{"compound": "amorphous Si3N4 with 4.3 NH2 and 4.3 NH per nm²", "system": "butanoic acid adsorbed, 1.16 nm² cell", "method": "transition-state theory on ωB97M-V//r²SCAN+rVV10", "remark": "not checked against measurements; one patch of a glass that a learned potential made; the slab has a lower form", "Arrhenius activation energy of molecular desorption (250 °C) [eV]": 1.01, "log10 of the rate constant of molecular desorption in s⁻¹ (150 °C)": 6.1, "log10 of the rate constant of molecular desorption in s⁻¹ (250 °C)": 8.5, "log10 of the rate constant of molecular desorption in s⁻¹ (350 °C)": 10.0, "log10 of the rate constant of molecular desorption in s⁻¹ (450 °C)": 11.1}